{"compound": "InGa12AlN14", "space_group": "R3", "method": "AMSET (r²SCAN's bands fitted to HSE06's, with spin-orbit coupling)", "AMSET-predicted p-type electrical conductivity at a carrier density of 10¹⁹ cm⁻³ and T = 300 K [S/cm]": 57, "hole drift mobility μ computed using AMSET at a carrier density of 10¹⁹ cm⁻³ and 300 K [cm²/Vs]": 35}
{"compound": "BeGeN2", "space_group": "Pna21", "method": "AMSET (r²SCAN's bands fitted to HSE06's, with spin-orbit coupling)", "AMSET-predicted p-type electrical conductivity at a carrier density of 10¹⁹ cm⁻³ and T = 300 K [S/cm]": 50, "hole drift mobility μ computed using AMSET at a carrier density of 10¹⁹ cm⁻³ and 300 K [cm²/Vs]": 31}